{"formula": "Li2CaSiO4", "sg": "I-42m", "case": "Ge substituting for Si, 1 in 4", "xc": "PBEsol", "substitution energy [eV]": 3.6}
{"formula": "TiSi2O6", "sg": "C2", "case": "Nb substituting for Ti, 1 in 4", "xc": "PBEsol", "substitution energy [eV]": 2.8}
{"formula": "diamond (C)", "case": "silicon substitutional, 1 in 54", "xc": "LDA", "remark": "doubtful: it includes the strain energy of another functional's geometry", "substitution energy [eV]": 4.5}
{"formula": "Si6C5Ge", "sg": "P1, triclinic", "case": "boron incorporated on the carbon sublattice (site 3 of 5), 1 in 10", "xc": "PET-OMAD-S (machine-learned potential)", "substitution energy [eV]": 0.4}